DFT results

According to DFT (r2SCAN), Ag2Al2Se3Te (C2) (-2% biaxial strain in the (001) plane) has a longest distance from Al to its first shell of neighbours of 2.605 Å and a strain normal to the (001) plane of 2.234 %.
At the DFT (r2SCAN) level, Al3PAs2 (Imm2) (at 2 GPa) shows a longest distance from Al to its first shell of neighbours of 2.437 Å and a change in volume of -2.319 %.
According to DFT (r2SCAN), monoclinic Cu₄AlGaS₆ (Cm) (+1.2% biaxial strain in the (001) plane) has a longest distance from Al to its first shell of neighbours of 2.296 Å and a strain normal to the (001) plane of -0.902 %.
According to DFT (r2SCAN), orthorhombic Al₅As₃Sb₂ (Imm2) (+3% biaxial strain in the (001) plane) has a longest distance from Al to its first shell of neighbours of 2.702 Å and a strain normal to the (001) plane of -2.960 %.
At the DFT (r2SCAN) level, Ni2Al (Cmc21) (at 5 GPa) shows a longest distance from Al to its first shell of neighbours of 2.553 Å and a change in volume of -2.660 %.
At the DFT (r2SCAN) level, triclinic In₂AlGaB₂N₆ (P1) (at 4.5 GPa) shows a longest distance from Al to its first shell of neighbours of 1.940 Å and a change in volume of -2.691 %.
At the DFT (r2SCAN) level, orthorhombic Al₄NP₃ (Amm2) (at 12 GPa) shows a longest distance from Al to its first shell of neighbours of 2.222 Å and a change in volume of -9.254 %.
According to DFT (r2SCAN), orthorhombic ScGaAl₂N₄ (Cmmm) has a longest distance from Al to its first shell of neighbours of 2.115 Å.
At the DFT (PBEsol) level, orthorhombic Cr₂FeAl (Pmmm) (-1.2% biaxial strain in the (001) plane) (remark: doubtful) shows a longest distance from Al to its first shell of neighbours of 2.859 Å and a strain normal to the (001) plane of 0.765 %.
According to DFT (r2SCAN), InAl3Sb4 (Pmm2) (+1.6% uniaxial strain along [100]) has a longest distance from Al to its first shell of neighbours of 2.706 Å and a mean transverse strain of -0.405 %.
At the DFT (r2SCAN) level, Ga2Al3P3As2 (Imm2) shows a longest distance from Al to its first shell of neighbours of 2.446 Å.
According to DFT (r2SCAN), orthorhombic Ga₂AlN₃ (Imm2) (-1% biaxial strain in the (001) plane) has a longest distance from Al to its first shell of neighbours of 1.889 Å and a strain normal to the (001) plane of 1.053 %.
According to DFT (r2SCAN), GaAl2As3 (Imm2) (at 3 GPa) has a longest distance from Al to its first shell of neighbours of 2.427 Å and a change in volume of -3.631 %.
At the DFT (r2SCAN) level, orthorhombic GaAlN₂ (Pmmn) (at 2 GPa) shows a longest distance from Al to its first shell of neighbours of 2.059 Å and a change in volume of -0.750 %.
According to DFT (r2SCAN), YScAl2N4 (C2/m) (+1.5% biaxial strain in the (001) plane) has a longest distance from Al to its first shell of neighbours of 2.217 Å and a strain normal to the (001) plane of -1.878 %.
According to DFT (r2SCAN), AlBNP (Pmc21) (-1.5% biaxial strain in the (100) plane) has a longest distance from Al to its first shell of neighbours of 1.902 Å and a strain normal to the (100) plane of 0.892 %.
At the hybrid DFT (HSE06) level, orthorhombic In₄AlP₄As (Imm2) shows a longest distance from Al to its first shell of neighbours of 2.473 Å.
According to DFT (PBEsol), orthorhombic Al₂BP₃ (Imm2) (+2.25% biaxial strain in the (001) plane) has a longest distance from Al to its first shell of neighbours of 2.387 Å and a strain normal to the (001) plane of -1.850 %.
At the DFT (r2SCAN) level, orthorhombic GaAl₂P₃ (Imm2) (+1% uniaxial strain along [100]) shows a longest distance from Al to its first shell of neighbours of 2.374 Å and a mean transverse strain of -0.240 %.
At the DFT (r2SCAN) level, orthorhombic MgCuAl (Imma) (at 20 GPa) shows a longest distance from Al to its first shell of neighbours of 2.466 Å and a change in volume of -14.56 %.
At the DFT (r2SCAN) level, MgAgAl4 (C2/m) (+1.6% biaxial strain in the (001) plane) shows a longest distance from Al to its first shell of neighbours of 3.095 Å and a strain normal to the (001) plane of -1.903 %.
At the DFT (r2SCAN) level, orthorhombic GaAl₂NP₂ (Imm2) (at 4.5 GPa) shows a longest distance from Al to its first shell of neighbours of 1.867 Å and a change in volume of -3.706 %.
At the DFT (r2SCAN) level, monoclinic AlScN₂ (C2/m) (-1.5% biaxial strain in the (100) plane) shows a longest distance from Al to its first shell of neighbours of 2.158 Å and a strain normal to the (100) plane of 0.509 %.
According to DFT (r2SCAN), orthorhombic V₅Al (Cmmm) (at 15 GPa) has a longest distance from Al to its first shell of neighbours of 2.979 Å and a change in volume of -7.073 %.
At the DFT (r2SCAN) level, orthorhombic Hf₂ZrGa₃Al₆ (Fmmm) (at 6 GPa) shows a longest distance from Al to its first shell of neighbours of 2.938 Å and a change in volume of -4.678 %.